Simulation summary

MgZn7O8 in R3m by hybrid DFT (HSE06) => calculated width of the largest electronic gap close to E_F 2.562 eV, calculated ε(lowest unoccupied) − ε(highest occupied) 2.562 eV
δ-Pd2Al3 in P-3m1, Si substituting for Pd, 1 in 18 by DFT-PBEsol => DOS within ~0.4 eV of E_F 0.221 states/eV per atom
Ti2Co in I4/mmm, (101) facet, 11.3-Å-thick slab by DFT-PBEsol => surface energy γ 2.4 J/m2
Ti5MoC6 in C2/m, (010) facet, 13.7-Å-thick slab by MS-B86bl => calculated bandgap 0.0 eV
Mg2Zn3S5 in I-4m2, (100) facet, 3.9-Å-thick slab by r2SCAN+D3(BJ) => ionization potential (IP) 6.6 eV
VNi2Al3 in P4/mmm, (110) facet, 7.8-Å-thick slab by WC => vacuum work function 4.4 eV
Mo3Co3Al2 in R32, (10-10) facet, 8.0-Å-thick slab by DFT (r2SCAN) => calculated bandgap 0.0 eV
HfS3 in P21/m by TASK => calculated width of the largest electronic gap close to E_F 1.963 eV, calculated ε(lowest unoccupied) − ε(highest occupied) 1.963 eV [observed: optical gap 2.8 eV (ZrSe3 type, optical absorption)]